Computed values

Calculations on Cs₂LiCo(CN)₆ [Fm3̄m] with r²SCAN (remark: has imaginary modes) yield an electronic permittivity of 2.64, a refractive index of 1.62, a birefringence of 0.000, a reflectance below the gap of 0.057, an electronic polarisability of 24.1 Å³ per formula unit and a highest polar longitudinal frequency of 2193 cm-1. Calculations on vanadium oxide (V₂O₅) [Pbam] with HSE yield an electronic permittivity of 4.85, a refractive index of 2.20, a birefringence of 0.598, a reflectance below the gap of 0.141 and an electronic polarisability of 12.8 Å³ per formula unit. Experimentally, V2O5 (Pmmn) has an electronic permittivity of 4 and a refractive index of 2.42. With HSE06 + SOC, we obtain for holes in the valence band of scheelite-type AgReO₄ a highest power factor over relaxation time (300 K) of 21 ×10¹⁰ W/(m K² s), a highest power factor over relaxation time (600 K) of 22 ×10¹⁰ W/(m K² s) and a highest power factor over relaxation time (900 K) of 21 ×10¹⁰ W/(m K² s). With r²SCAN, we obtain for MgZnSeS [P3m1] a mean on site force constant (Mg) of 120 N/m, a mean on site force constant (Zn) of 84 N/m, a mean on site force constant (Se) of 138 N/m and a mean on site force constant (S) of 119 N/m.